{"formula": "Pt(111) + 3.7 F nm⁻² (terrace)", "case": "etch step *PtF + *F → PtF2(g) (the Pt is an adatom, and takes F from the terrace), A = 1.07 nm² per surface cell", "xc": "rev-vdW-DF2//r2SCAN+rVV10", "remark": "not checked against measurements; a higher saddle may lie on the way; its electronic state is in doubt; the open-shell product is less sure", "max_(i<j) (E_j − E_i) along the reaction path, including desorption [eV]": 2.40}
{"formula": "cleavage of the Si–O bond by HF in water for the Si(OSiH3)3-OSiH3 cluster model of SiO2", "case": "3 extra explicit H2O, [etchant] = 1 M, associative pathway", "xc": "ωB97M-V/SMD//B3LYP-D4", "remark": "this method missed its lab check", "complexation free energy at 25 °C (reactant complex minus separated reactants) [kJ mol⁻¹]": 35.0, "ΔG‡(TS1) vs. separated reactants (Si–F formation + H transfer, 25 °C) [kJ mol⁻¹]": 65.1, "Gibbs free energy of the first intermediate (adduct) relative to the separated reactants at 25 °C [kJ mol⁻¹]": 62.9, "Gibbs free energy change from the separated reactants to the second intermediate, an adduct, at 25 °C [kJ mol⁻¹]": 50.2, "Gibbs free energy change from the separated reactants to the product complex at 25 °C [kJ mol⁻¹]": 30.0}
{"formula": "hcp ruthenium", "case": "Cd substitutional", "xc": "RPBE", "remark": "the same calculation in PBEsol missed its lab check", "relaxation volume ΔV_rel [Å3]": 5.5, "formation energy sensitivity to equibiaxial tensile strain in the (001) plane, ∂E_form/∂ε [meV/%]": -109, "strain coefficient of the formation energy for uniaxial stress along [100], tension positive [meV/%]": -41}
{"formula": "Al(N(CH3)2)Cl adsorbed on Al/Ni-terminated NiAl(110)", "xc": "rev-vdW-DF2", "shortest Al–Ni bond length between adsorbate and surface [angstrom]": 2.43, "shortest bond between an Al atom of the adsorbate and an Al atom of the surface [angstrom]": 2.72, "shortest N–Al bond length between adsorbate and surface [angstrom]": 2.06, "Al–N bond length in the adsorbate [angstrom]": 1.93, "C–N bond length in the adsorbate [angstrom]": 1.48, "Al–Cl bond length in the adsorbate [angstrom]": 2.14}
{"formula": "diamond-cubic C Σ3 (771)/(113)[1-10] ATGB", "xc": "HSE06 hybrid DFT", "remark": "from thin grains and few k-points, so it can be tenths of an eV off; the two grains' band edges are offset, which narrows the gap; a lower structure may exist; may depend on the cell's size", "calculated band gap E_g [eV]": 2.61, "highest occupied level vs. bulk VBM [eV]": 0.02, "lowest empty level relative to the bottom of the bulk conduction band [eV]": -2.56}
{"formula": "tetragonal (P42/nmc) Hf0.25Zr0.75O2 with Ce on 6.25% of the cation sites", "case": "stress-free, one quasi-random Zr23Hf7Ce2O64 cell", "xc": "DFT (PBEsol)", "remark": "not checked against measurements", "⟨ε_∞⟩": 5.66}
{"formula": "Li atom inserted into amorphous La2O3", "case": "E_F at midgap", "xc": "PBEsol on r2SCAN geometries", "remark": "not checked against measurements; a learned potential made the glass", "minimum-energy charge state q [e]": 1}
{"formula": "low-density a-InGaZnO4 (ρ = 5.24 g/cm³)", "case": "O atom (bonded to 3 In and 1 Zn; 2.74 Å from the defect) at an O vacancy holding one H (charge -1; as H on metal; the missing O was bonded to 2 In and 2 Zn; nearest metals In at 1.7 Å, Zn at 1.8 Å, In at 2.1 Å, Zn at 2.3 Å and Ga at 3.4 Å)", "xc": "LAK on r2SCAN geometries", "remark": "such values missed their lab check; a learned potential made the glass; it may ionize in a larger cell; metals trap two of the electrons, and in HSE06 such forms are almost never as stable as charge +1", "C_Q (e²qQ/h) of ¹⁷O [MHz]": 1.87}
{"formula": "unsupported 2-cation-layer (010) slab cleaved from ferroelectric o-HfO2 (Pca21)", "case": "polar axis ∥ c, double-sided H2O adsorption at 2 per 26 Å² per face", "xc": "r2SCAN+rVV10", "remark": "not checked against measurements", "avg. cation Bader charge, cation layer no. 1 from surface, avg. of both faces [e]": 2.66}
{"formula": "hydrogenated amorphous silicon carbon nitride (SiCN:H) with 21 at.% H (model composition Si46N32C26H28)", "case": "one HF molecule", "xc": "r2SCAN on r2SCAN+rVV10 geometries", "remark": "not checked against measurements; the glass is a bond-switching model; for the intact gas, which may also react with the glass; may be too low, as a cell with no path isn't counted; in some cells the gas reacts beyond the saddle, or one of the path's saddles is unconfirmed, so the barrier may be too low", "median permeation barrier over 3 cells (highest point on the lowest-barrier path through the glass, relative to the free gas) [eV]": 0.50, "energy barrier for diffusion along the easiest path through the glass (highest point minus lowest-energy site, median of 3 supercells) [eV]": 1.12}
{"formula": "bare Mo(110)", "case": "reaction Mo(CO)6 → Mo(CO)5* + CO* at a full inhibitor layer of butanethiol (bound by BuSH → C4H9S* + ½ H2; 5.9 per nm²), 1.54 nm² cell, gas at 10 Pa", "xc": "transition-state theory on optB88-vdW//r2SCAN+rVV10", "remark": "not checked against measurements; a higher saddle may lie on the way; from a constrained structure, not a true saddle; other bonds change too; the inhibitors move aside, over an unknown barrier; the top may be a constrained point on the way into the layer; with estimated vibrations", "log10 of the site-normalised net rate (s⁻¹) at 150 °C, parallel reactions not considered": -25.4, "log10 of the site-normalised net rate (s⁻¹) at 250 °C, parallel reactions not considered": -21.0, "log10 of the site-normalised net rate (s⁻¹) at 350 °C, parallel reactions not considered": -17.9}
{"formula": "hexagonal gallium nitride", "case": "Ca atom occupying a Ga lattice site next to H at an interstitial site, charge 0, Cs symmetry, local vibrational mode: the 3rd highest of 4, a bend or wag of H across its bond to N", "xc": "RPBE at r2SCAN's lattice", "harmonic wavenumber [cm⁻¹]": 1016}
{"formula": "HfN (hafnium nitride)", "sg": "Fm-3m", "case": "Ni diffusion via vacancies, N-substitutional, in a pair with V_N, rich limits at Δμ_i = 0 or zero vacancy formation energy, whichever is reached first, without other compounds", "xc": "PBEsol on r2SCAN geometries", "remark": "the same calculation in r2SCAN missed its lab check; diffusion in real samples may be far faster", "Hf-rich activation energy for diffusion via equilibrium vacancies [eV]": 2.96, "N-rich activation energy for diffusion via equilibrium vacancies [eV]": 4.85}
{"formula": "Ba3Cd2Sb4", "sg": "C2/m", "case": "r2SCAN structure, axes b < c < a", "xc": "r2SCAN + spin-orbit coupling + Boltzmann transport with a constant mean free path", "remark": "the same calculation in r2SCAN missed its lab check; without dispersion, so weakly bound layers or chains may lie too far apart; its Fermi surface is small, so slight doping could change this greatly; so anisotropic that a polycrystal's value can lie far from the mean", "directional mean of the ordinary Hall coefficient for ω_cτ ≪ 1 at 295 K (R_H < 0 for electrons) [×10⁻¹⁰ m³/C]": 140}
{"formula": "amorphous In-Ga-Zn oxide (In:Ga:Zn = 1:1:2)", "case": "Ga atom (neighbours O at 1.89, 1.94, 1.94, 1.95 and 2.13 Å; nearest metal Zn at 2.80 Å; 1.7 Å from the defect) at an O vacancy (charge +2; the missing O was bonded to 2 Ga and 1 Zn; nearest metals Ga at 1.7 Å, Zn at 1.9 Å, Ga at 1.9 Å, Zn at 3.3 Å and In at 3.3 Å)", "xc": "LAK ΔSCF on r2SCAN geometries", "remark": "not checked against measurements; a learned potential made the glass; the structure isn't a minimum in HSE06; includes a lasting rearrangement of the glass; without the cell's charged background, about 0.2 eV higher per unit of positive charge", "E_B(Ga 2p) − ⟨E_B(Ga 2p, defect-free film)⟩ [eV]": 0.49}
{"formula": "the reaction Rh(acac)(cod)* + H* → Rh(cod)* + Hacac* on Rh(111)", "case": "Hacac: acetylacetone (enol), acac: acetylacetonate, cod: 1,5-cyclooctadiene", "xc": "r2SCAN+rVV10//rev-vdW-DF2", "remark": "this method puts whole depositions too far uphill; the slab's lower magnetic state isn't used", "reaction energy with each species adsorbed separately [eV]": 0.30}